r²SCAN gives tetragonal Hf5MoNi4 [P4/mmm, No. 123] a DOS within ~0.2 eV of EF of 0.872 states/eV per atom, a G_Hill of 48.43 GPa, an E_Hill of 131.9 GPa, an elastic stiffness c11 of 228.8 GPa, an elastic stiffness c12 of 129.9 GPa and an elastic stiffness c13 of 123.4 GPa. vdW-DF-cx predicts that monoclinic TaTi2S2Se4 [Cm, No. 8] (-1.5% isotropic strain within the (001) plane) has a DOS within ~0.2 eV of EF of 0.434 states/eV per atom. PBEsol gives orthorhombic CaMn2Sn2 [Fmmm, No. 69] (in the CaAg2Sn2 lattice) a DOS within ~0.2 eV of EF of 0.771 states/eV per atom, a near-EF spin polarization of -25.40 % and a largest local spin magnetic moment μ_spin of 3.300 μB. r²SCAN predicts that trigonal BaIrGeO6 [P312, No. 149] (-1% isotropic strain within the (0001) plane) (remark: doubtful: the average over energy may be far from the value at the Fermi level itself, and can even change the other way) has a DOS within ~0.2 eV of EF of 0.175 states/eV per atom. HISS gives Ni2AgCu5 [Pmm2] (-2% uniaxial strain along [100]) a DOS within ~0.2 eV of EF of 0.273 states/eV per atom, an E(ε) − E(0) of 2.178 meV per atom and a uniaxial tensile stress (negative in compression) of -2.493 GPa. HSE12s gives orthorhombic MnFe2CoNi [Fmm2, No. 42] (-1% [010] uniaxial strain) a DOS within ~0.2 eV of EF of 0.297 states/eV per atom, a near-EF spin polarization of -29.77 % and a largest local spin magnetic moment μ_spin of 3.741 μB. PBEsol predicts that tetragonal Ag5Li3 [P4/mmm, No. 123] (+1% isotropic strain within the (110) plane) has a DOS within ~0.2 eV of EF of 0.335 states/eV per atom, an E(ε) − E(0) of 0.447 meV per atom and a mean in-plane normal stress in the tension-positive convention of 0.489 GPa. HSE06 gives rhombohedral Y4PdCu2Zn [R-3m, No. 166] a DOS within ~0.2 eV of EF of 0.446 states/eV per atom, a G_Hill of 36.06 GPa, an E_Hill of 92.61 GPa, an elastic stiffness c11 of 118.9 GPa, an elastic stiffness c12 of 48.93 GPa and an elastic stiffness c13 of 46.06 GPa.